Simulation summary

Formula & Symmetry & Case & experiment & Functional & Remark & Result \\
\hline
VW5Mo6 & Immm & (001) surface, 13.3 Å film & - & HSE06 & - & DOS within ~0.2 eV of EF 0.496 states/eV per atom \\
ordered MgNi5As1.5P0.5 & C2 & - & - & HSE03 & - & calculated electronic band gap 0.00 eV \\
ordered InAs0.25Sb0.75 & P-1 & neutral In-on-Sb antisite defect (InSb) (site 2 of 2), 32-atom host supercell & - & HISS & - & DOS within ~0.4 eV of EF 0.383 states/eV per atom \\
tetramanganese nitride (Mn4N) & Pm-3m & - & ordered moment 3.8 μB (for Mn, 1a site) & HSE06 & doubtful & largest atomic spin magnetic moment 4.218 μ_B \\
Ag4In5 & - & (100) film, about 10 Å thick, with Sn for the outermost In & - & TM & - & E_vac − EF 4.14 eV \\
MgZnO2 & Pmc21 & (010) surface, 5.6 Å film & - & r2SCAN & - & CBM depth below vacuum 2.97 eV \\
TiMnAl2 (110) & P4/mmm & t_film = 3.9 Å & - & PET-OMat-S (machine-learned potential) & - & specific surface energy 1.65 J m-2 \\
YCu6Ga6 & C2/m & Si substituting for Ga (site 3 of 3), 1 in 12 & - & PBEsol & - & DOS within ~0.4 eV of EF 0.259 states/eV per atom \\